{"formula": "BaAu2Bi2", "sg": "P21/m", "xc": "r2SCAN", "computed band gap E_g [eV]": 0.00}
{"formula": "manganese bismuth tantalum oxide MnBi2Ta2O9", "sg": "Cmc21", "xc": "r2SCAN", "maximum local spin moment [Bohr magnetons]": 4.560}
{"formula": "MgCdY6Zn4 intermetallic", "sg": "P4/mmm", "xc": "MACE-MPA-0 (machine-learned potential)", "remark": "without LO-TO splitting", "highest phonon wavenumber at q = 0 (without LO–TO splitting) [cm⁻¹]": 200}
{"formula": "lutetium copper oxide Lu2CuO4", "sg": "I4/mmm", "case": "on the lattice of La2CuO4", "xc": "PBEsol", "mean distance to the closest neighbouring atom [angstrom]": 2.155, "average of the 4 shortest interatomic distances from the Lu site [angstrom]": 2.287}